Calculated properties

Task: estimate the CHGNet 0.3.0 (machine-learned potential) result for MoTaO4 in P-421m (remark: doubtful: it relaxed to a cell whose proportions differ from the given one's by over 8%).
Answer: VRH shear modulus G 50.38 GPa, E_Hill 137.9 GPa, C11 208.8 GPa, C12 168.9 GPa, C13 140.5 GPa and C33 264.1 GPa

Task: estimate the SevenNet-l3i5+D3(BJ) (machine-learned potential) result for K2CaI4 in C2/m (remark: doubtful: it relaxed to a cell whose proportions differ from the given one's by over 8%).
Answer: VRH shear modulus G 7.12 GPa, E_Hill 18.29 GPa, max. Γ phonon freq. (computed cell) 175.5 cm⁻¹, Voigt-Reuss-Hill Poisson ratio ν_VRH 0.284, aggregate compressional wave velocity VP 2.525 km/s and polycrystalline shear wave velocity 1.386 km/s

Q: What does rVV10 give for BiSb3S4Te2 in Pm?
A: The VRH shear modulus G is 17.73 GPa, the E_Hill is 44.78 GPa, the max. Γ phonon freq. (computed cell) is 251.6 cm⁻¹ and the Voigt-Reuss-Hill Poisson ratio ν_VRH is 0.263.

Task: estimate the PET-OMat-S (machine-learned potential) result for Sr4N2Se in Cmcm.
Answer: VRH shear modulus G 25.34 GPa, E_Hill 64.56 GPa, Voigt-Reuss-Hill Poisson ratio ν_VRH 0.274, aggregate compressional wave velocity VP 4.291 km/s, polycrystalline shear wave velocity 2.394 km/s and θD^el 273.0 K

Q: What does PET-OMat-S+D3(BJ) (machine-learned potential) give for Ba2SeH2 in I4/mmm?
A: The VRH shear modulus G is 15.88 GPa, the E_Hill is 41.56 GPa, the C11 is 76.35 GPa, the C12 is 17.17 GPa, the C13 is 20.80 GPa and the C33 is 57.51 GPa.

Task: estimate the PET-OMat-S (machine-learned potential) result for IrPtSn4 in P4/mmm.
Answer: VRH shear modulus G 24.83 GPa, E_Hill 68.54 GPa, C11 126.8 GPa, C12 86.18 GPa, C13 73.66 GPa and C33 137.3 GPa

Q: What does MACE-MPA-0 (machine-learned potential) give for In2GeO in R-3m?
A: The VRH shear modulus G is 13.69 GPa, the E_Hill is 37.91 GPa, the C11 is 92.87 GPa, the C12 is 54.28 GPa, the C13 is 38.15 GPa and the C33 is 63.77 GPa.

Task: estimate the MACE-MPA-0 (machine-learned potential) result for Ba2SrPbPt2O6 in Cm.
Answer: VRH shear modulus G 36.28 GPa, E_Hill 94.87 GPa, max. Γ phonon freq. (computed cell) 488.1 cm⁻¹, excess enthalpy over a mechanical mixture of C2/m BaSrPtO3 and C2/m BaPbPtO3 5.064 meV atom⁻¹, Voigt-Reuss-Hill Poisson ratio ν_VRH 0.307 and aggregate compressional wave velocity VP 3.918 km/s

Q: What does PET-OMat-S (machine-learned potential) give for Nb6Mn4CoPd in I4/mmm?
A: The VRH shear modulus G is 52.21 GPa, the E_Hill is 143.4 GPa, the C11 is 253.1 GPa, the C12 is 156.3 GPa, the C13 is 160.5 GPa and the C33 is 234.9 GPa.

Task: estimate the PBEsol result for SrCaNCl in R-3m.
Answer: VRH shear modulus G 35.74 GPa, E_Hill 88.97 GPa, C11 113.8 GPa, C12 35.50 GPa and C13 30.43 GPa

Task: estimate the PBEsol result for Cs2LiRhCl6 in P-3m1.
Answer: VRH shear modulus G 6.96 GPa, E_Hill 17.78 GPa, C11 28.67 GPa, C12 9.08 GPa and C13 3.19 GPa

Task: estimate the PET-OMat-S (machine-learned potential) result for Ti8Fe3Ni in P422.
Answer: VRH shear modulus G 12.92 GPa, E_Hill 37.54 GPa, C11 160.4 GPa, C12 157.3 GPa, C13 87.05 GPa and C33 206.5 GPa

Task: estimate the PBEsol result for NaLiZn2I6 in Cm.
Answer: VRH shear modulus G 6.59 GPa, E_Hill 17.34 GPa, Voigt-Reuss-Hill Poisson ratio ν_VRH 0.315, aggregate compressional wave velocity VP 2.328 km/s and polycrystalline shear wave velocity 1.209 km/s

Task: estimate the PET-OMAD-S (machine-learned potential) result for HgPb2Cl4 in C2/m.
Answer: VRH shear modulus G 3.52 GPa, E_Hill 9.29 GPa, Voigt-Reuss-Hill Poisson ratio ν_VRH 0.318, aggregate compressional wave velocity VP 1.606 km/s, polycrystalline shear wave velocity 0.829 km/s and θD^el 84.48 K

Q: What does PET-OMAD-S (machine-learned potential) give for MgWS4 in P2/c?
A: The VRH shear modulus G is 19.00 GPa, the E_Hill is 51.93 GPa, the Voigt-Reuss-Hill Poisson ratio ν_VRH is 0.366, the aggregate compressional wave velocity VP is 4.406 km/s, the polycrystalline shear wave velocity is 2.022 km/s and the θD^el is 249.8 K.

Q: What does PBEsol give for half-Heusler VCoGe?
A: The VRH shear modulus G is 95.28 GPa, the E_Hill is 245.9 GPa, the C11 is 317.1 GPa, the C12 is 135.1 GPa and the C44 is 98.23 GPa.